Crystal & System & Theory & Remark & Result \\
\hline
free-standing Hf0.5Zr0.5O2 slab (parent phase: tetragonal P42/nmc, orientation: (101), cation layers: 3) & orientation referred to a 3.6 Å × 3.6 Å × 5.2 Å cell, cation planes alternately Hf and Zr, 4 surface O per 45 Å² on each face replaced with 2 F apiece & r²SCAN+rVV10 & not checked against measurements; it may have no barrier to the lower form; only metastable; the k-mesh can miss a band edge & electron affinity from the bulk band edge for the surface with the higher vacuum level 5.65 eV; EA (bulk band edge, lower-vacuum-level surface) 5.59 eV \\
a free-standing (112) film of 8 cation layers cut from tetragonal (P42/nmc) HfO2 & indexed on a 3.6 × 3.6 × 5.2 Å cell, with 2 H2O taken up on each face per 36 Å² cell & one-shot HSE06 on r²SCAN+rVV10 orbitals and geometries & not checked against measurements; it may have no barrier to the lower form; sensitive to the arrangement of H; only metastable; the k-mesh can miss a band edge & Eea relative to the bulk conduction-band edge (mean of both sides) 1.31 eV \\